DFT results

GaAs, defect pair of a missing As atom and Ga-site Mg, charge +1, spin 1/2, about C3v symmetry, nucleus: As with 4 Ga at 2.45 to 2.46 Å, 6.03 Å from the atom with the most spin, mean of 6 alike by PBEsol on HSE06 geometries (remark: this charge is never the stable one; not fully relaxed) → quadrupole coupling eQVzz/h of ⁷⁵As 10.2 MHz, net spin on the atom (in its Voronoi cell) 0.004 electrons